{"formula": "Sc5AsSe4", "sg": "Immm", "xc": "HSE06", "density of states within about 0.2 eV of the Fermi level [states/eV per atom]": 0.417}
{"formula": "MnGeSe4", "sg": "P2/m", "xc": "OFR2", "density of states within about 0.2 eV of the Fermi level [states/eV per atom]": 0.284, "spin polarisation near the Fermi level [%]": 6.49, "largest spin moment on one atom [μB]": 2.953}
{"formula": "NbTi2CN2", "sg": "I4/mmm", "case": "(110) face, film 8.6 angstroms in thickness", "xc": "HSE06", "density of states within about 0.2 eV of the Fermi level [states/eV per atom]": 0.318}
{"formula": "AlRh2Nb", "sg": "P4/mmm", "case": "(110) face, film 8.1 angstroms in thickness", "xc": "HSE06", "density of states within about 0.2 eV of the Fermi level [states/eV per atom]": 0.641}
{"formula": "ordered Mg0.5Zn0.5Ag", "sg": "Fm-3m", "case": "(110) face, film 6.8 angstroms in thickness", "xc": "vdW-DF3-opt2", "density of states within about 0.2 eV of the Fermi level [states/eV per atom]": 0.408}
{"formula": "MnWTa2", "sg": "Pmma", "case": "(001) face, film 8.8 angstroms in thickness", "xc": "HSE06", "density of states within about 0.2 eV of the Fermi level [states/eV per atom]": 0.522}
{"formula": "SnNiSc", "case": "slab cut parallel to the (100) plane, about 10 Å thick, with indium in place of the outermost tin", "xc": "r2SCAN", "density of states within about 0.2 eV of the Fermi level [states/eV per atom]": 0.594}
{"formula": "Al5PdCo4", "sg": "P4/mmm", "case": "(110) face, film 4.0 angstroms in thickness", "xc": "BEEF-vdW", "remark": "doubtful", "density of states within about 0.2 eV of the Fermi level [states/eV per atom]": 1.151}
{"formula": "potassium hexafluoroplatinate(V)", "case": "slab cut parallel to the (11-20) plane, thickness ≈ 7 Å", "xc": "AM05", "remark": "doubtful: the average over energy may be far from the value at the Fermi level itself, and can even change the other way", "density of states within about 0.2 eV of the Fermi level [states/eV per atom]": 1.588}
{"formula": "Ti2FeSi2", "sg": "C2/m", "xc": "mBEEF", "density of states within about 0.2 eV of the Fermi level [states/eV per atom]": 0.498}
{"formula": "silver", "xc": "BLYP", "density of states within about 0.2 eV of the Fermi level [states/eV per atom]": 0.267, "mean Fermi velocity [10⁵ m/s]": 14.24}
{"formula": "SrMg5In6", "sg": "Cmmm", "case": "(010) surface, 21.2 Å film", "xc": "HSE06", "remark": "doubtful", "density of states within about 0.2 eV of the Fermi level [states/eV per atom]": 0.434}
{"formula": "Pd2PtHf", "sg": "I4/mmm", "case": "(100) face, film 9.9 angstroms in thickness", "xc": "r2SCAN+D3(BJ)", "density of states within about 0.2 eV of the Fermi level [states/eV per atom]": 0.346}
{"formula": "Ni2Pt4Fe3", "sg": "C2/m", "case": "(001) face, film 7.6 angstroms in thickness", "xc": "HSE06", "density of states within about 0.2 eV of the Fermi level [states/eV per atom]": 0.287, "spin polarisation near the Fermi level [%]": -19.06, "largest spin moment on one atom [μB]": 3.667}
{"formula": "YZrP2", "sg": "R-3m", "case": "(10-10) surface, 6.6 Å film", "xc": "HSE06", "density of states within about 0.2 eV of the Fermi level [states/eV per atom]": 0.477}
{"formula": "Zn2CuAg", "sg": "R-3m", "case": "(11-20) face, film 4.1 angstroms in thickness", "xc": "PBEsol", "remark": "doubtful", "density of states within about 0.2 eV of the Fermi level [states/eV per atom]": 0.390}
{"formula": "In4AuRh", "sg": "P4/mmm", "case": "(101) face, film 14.8 angstroms in thickness", "xc": "BEEF-vdW", "remark": "doubtful", "density of states within about 0.2 eV of the Fermi level [states/eV per atom]": 0.492}
{"formula": "NiAs-type niobium monosulfide", "xc": "PBEsol", "density of states within about 0.2 eV of the Fermi level [states/eV per atom]": 0.652, "mean Fermi velocity [10⁵ m/s]": 5.442}
{"formula": "BiPd4Pt4", "sg": "I4/mmm", "case": "(110) face, film 12.0 angstroms in thickness", "xc": "PBEsol", "density of states within about 0.2 eV of the Fermi level [states/eV per atom]": 1.138}
{"formula": "TiRu2Si", "sg": "Fm-3m", "xc": "PBEsol", "density of states within about 0.2 eV of the Fermi level [states/eV per atom]": 0.034}
{"formula": "InCo2Nb2", "sg": "P4/mbm", "xc": "r2SCAN-L", "density of states within about 0.2 eV of the Fermi level [states/eV per atom]": 0.737}
{"formula": "GaCoGe", "sg": "F-43m", "case": "(110) face, film 7.9 angstroms in thickness", "xc": "LDA", "density of states within about 0.2 eV of the Fermi level [states/eV per atom]": 0.740}
{"formula": "Cs2TcF6", "sg": "P-3m1", "xc": "r2SCAN", "remark": "doubtful: the average over energy may be far from the value at the Fermi level itself, and can even change the other way", "density of states within about 0.2 eV of the Fermi level [states/eV per atom]": 1.830}
{"formula": "ordered Zr0.5Ti1.5N", "sg": "Amm2", "case": "(010) face, film 3.5 angstroms in thickness", "xc": "r2SCAN", "density of states within about 0.2 eV of the Fermi level [states/eV per atom]": 0.778}
{"formula": "CuAg5", "sg": "P-3m1", "case": "(10-10) face, film 12.3 angstroms in thickness", "xc": "LDA", "density of states within about 0.2 eV of the Fermi level [states/eV per atom]": 0.291}
{"formula": "Al5AuRu4", "sg": "P4/mmm", "xc": "HSE06", "density of states within about 0.2 eV of the Fermi level [states/eV per atom]": 0.282}
{"formula": "Ca2Ni2Zn", "sg": "Immm", "case": "(100) surface, 8.2 Å film", "xc": "rev-vdW-DF2", "density of states within about 0.2 eV of the Fermi level [states/eV per atom]": 0.573}
{"formula": "Bi2Pd4Sr", "case": "slab cut parallel to the (001) plane, ~11 Å thick, indexed on the ordered crystal's axes", "xc": "LDA", "density of states within about 0.2 eV of the Fermi level [states/eV per atom]": 0.649}
{"formula": "TaNbN", "sg": "P21/m", "xc": "optB88-vdW", "density of states within about 0.2 eV of the Fermi level [states/eV per atom]": 0.428}
{"formula": "Al3Cu", "sg": "R-3m", "case": "(11-20) face, film 7.0 angstroms in thickness", "xc": "HSE06", "density of states within about 0.2 eV of the Fermi level [states/eV per atom]": 0.273}
{"formula": "Au2GeSb", "sg": "R-3m", "case": "(11-20) face, film 4.0 angstroms in thickness", "xc": "HISS", "density of states within about 0.2 eV of the Fermi level [states/eV per atom]": 0.346}
{"formula": "ZnCuPt2", "sg": "I4/mmm", "case": "(100) face, film 9.9 angstroms in thickness", "xc": "SOGGA", "density of states within about 0.2 eV of the Fermi level [states/eV per atom]": 0.359}